formula, case, theory, remark, result
AlEt3 adsorbed on bare MgO(100), "not dissociated, surface concentration 0.71E14 cm-2", HSE06-D3//r2SCAN+rVV10, "not checked against measurements; counts from the monomer, though the vapour can be largely dimers", adsorption energy (negative if bound) -2.47 eV
HCOOH(ads) on N(CH3)2-precovered Mo(110) with a N(CH3)2 areal density of 2.7 × 10^14 cm⁻², A = 1.12 nm², rev-vdW-DF2, this method missed its lab check on clean surfaces, adsorption energy (negative if bound) -1.57 eV; change in adsorption energy from the clean surface (positive if weaker) 0.12 eV
SiCl3OC(CH3)(CHC(CH3)(O)) adsorbed on Ni/Si-terminated NiSi(010) (axes b < a < c), -, optB88-vdW//rev-vdW-DF2, "the same calculation in rev-vdW-DF2 missed its lab check; a lower, chelated state may have been missed", "adsorption energy (negative if bound) -2.48 eV; formation energy (against CH4(g), H2O(g), SiH4(g), HCl(g) and H2(g)) -0.20 eV"
H2O adsorbed on Rh(111) precovered with 1.9 acac per nm², "1.57 nm² cell, acac: acetylacetonate", rev-vdW-DF2, this method missed its lab check on clean surfaces, adsorption energy (negative if bound) -0.80 eV